Task: estimate the HSE06 result for As replacing In (AsIn) in InP (indium phosphide) (charge +1, spin 1/2, about Td symmetry, nucleus: P with 1 As at 2.47 Å and 3 In at 2.60 Å, with the most spin, mean of 4 alike) (remark: the isotropic part lacks core polarization).
Answer: isotropic ³¹P hyperfine coupling a 238 MHz and axial ³¹P hyperfine coupling b (A∥ = a + 2b) 55.7 MHz

Q: What does RPBE on r²SCAN geometries give for vacancy-mediated migration of Y in TiSi2 (titanium disilicide) in Fddd, orthorhombic (substitutional on the Ti site, paired with V_Ti, lattice parameters a < b < c) (remark: the same calculation in r2SCAN missed its lab check; an upper bound)?
A: The activation energy of diffusion at a fixed vacancy concentration is 3.33 eV.

Task: estimate the r2SCAN result for diffusion of the pair of substitutional La and a vacancy on Hf sites along the (100) twin boundary in monoclinic HfO2 (q = -5) (remark: this method missed its lab check; no finite-size charge correction).
Answer: migration barrier (along [010]) 3.68 eV, migration barrier (along [001]) 3.58 eV and migration barrier in the easiest direction minus the bulk's -0.02 eV

Task: estimate the HSE06 ΔSCF on r²SCAN geometries result for a B–Si defect pair (BSi–SiHf) in hafnon (hafnium silicate) (charge -1, atom: Si with 5 O at 1.70 to 1.91 Å, part of the defect) (remark: such values missed their lab check; the frozen core may make Si's shifts 10 to 20% too large).
Answer: core-level Si 2p binding-energy shift (relative to the perfect crystal) 1.58 eV

Q: What does transition-state theory with Eckart tunneling on PW6B95-D3(BJ)//ωB97X-D3(BJ) give for the gas-phase protolysis Ta(OH)F4 + H2O → Ta(OH)2F3 + HF (remark: the same calculation in ωB97M-V missed its lab check on rates)?
A: The log10 of the rate constant in cm³ molecule⁻¹ s⁻¹ (100 °C, high-pressure limit) is -15.7, the log10 of the rate constant in cm³ molecule⁻¹ s⁻¹ (200 °C, high-pressure limit) is -15.2, the log10 of the rate constant in cm³ molecule⁻¹ s⁻¹ (300 °C, high-pressure limit) is -14.8 and the log10 of the rate constant in cm³ molecule⁻¹ s⁻¹ (400 °C, high-pressure limit) is -14.6.

Task: estimate the PBEsol on HSE06 geometries result for a Sc–vacancy defect pair (ScMg–VMg) in MgO (magnesium oxide) (charge +2, spin 3/2, about C2v symmetry, nucleus: Mg with 6 O at 2.01 to 2.24 Å, 2.24 Å from the atom with the most spin, mean of 2 alike) (remark: the isotropic part lacks core polarization).
Answer: isotropic ²⁵Mg hyperfine coupling a 0.95 MHz and axial ²⁵Mg hyperfine coupling b (A∥ = a + 2b) -0.17 MHz

Task: estimate the r2SCAN result for an In atom (neighbours O at 2.07, 2.11, 2.12, 2.15 and 2.17 Å; nearest metal In at 3.24 Å; 4.57 Å from the defect) at an O vacancy holding one H (charge 0; as H on metal; the missing O was bonded to 2 In, 1 Ga and 1 Zn; nearest metals Zn at 1.7 Å, Ga at 1.9 Å, In at 2.3 Å, In at 2.6 Å and In at 3.9 Å) in low-density non-crystalline InGaZnO4 (mass density 5.24 g/cm³) (remark: a learned potential made the glass; this form is never the stable one in HSE06).
Answer: net s spin on the atom (in its PAW sphere) 0.003 electrons, net p spin on the atom (in its PAW sphere) 0.001 electrons and net d spin on the atom (in its PAW sphere) 0.001 electrons

Task: estimate the HSE06 on r²SCAN geometries result for an O atom (bonded to 4 In; 3.98 Å from the defect) at an O vacancy with one H 3.7 Å away (charge +1; as H on metal; the missing O was bonded to 3 In and 2 Zn; the metals nearest to the vacant site are Zn at 2.2 Å, In at 2.2 Å, In at 2.3 Å, In at 2.5 Å and Zn at 2.5 Å) in amorphous In-Ga-Zn-O (In:Ga:Zn = 2:1:3) (remark: such values missed their lab check; a learned potential made the glass).
Answer: quadrupole coupling C_Q of ¹⁷O -2.36 MHz